First-principles data

Formula & System & Method & Reaction enthalpy ΔH at T = 298 K [eV] \\
\hline
reaction Ru(tmm)(CO)3(g) + 1/4 chd(g) → Ru(s) + 2/3 C6H6(g) + CH3CCH(g) + 3/2 CO2(g) & chd: 1,3-cyclohexadiene, tmm: trimethylenemethane & CCSD(T) with measured sublimation enthalpies & 0.30 \\